Simulation summary

r²SCAN+rVV10 run on Li2NpPuBr8 [P-1] finished: shortest Li–Br distance = 2.75 angstrom, shortest Pu–Br distance = 2.83 angstrom, shortest Np–Br distance = 2.85 angstrom
DFT-r2SCAN run on YBiO₂S [P2₁/m] finished: shortest Bi–O distance = 2.19 angstrom, shortest Y–O distance = 2.26 angstrom, shortest Y–S distance = 2.75 angstrom